Computed values

Crystal	Space group	System	Functional	Closest P-N contact [Å]	Closest P-Ta contact [Å]	P–vacancy distance (vacancy on the nearest ideal N site) [Å]
hexagonal tantalum(III) nitride (TaN)	No. 189	P_{i}, most stable site, P takes a site of N and pushes that atom out, P next to 5 N and 5 Ta, host N displaced off the lattice sites	DFT-r2SCAN	2.24	2.26	0.13